DFT results

α-cristobalite SiO₂(101) slab terminated by 4.9 single Si–OH groups per nm² of surface, etch step (*O)3SiF + Cl2(g) → (*O)2SiClF + *OCl (Cl2 breaking the Si-O back bond), simulation cell of 1.63 nm² by r2SCAN+rVV10 (remark: this method missed its lab check on barriers; a lower path may exist) => activation barrier (from the adsorbed state) 3.36 eV, transition-state energy (relative to the separated reactants) 2.97 eV, reverse barrier 1.14 eV, overall barrier (largest rise from any state to a later one) 3.36 eV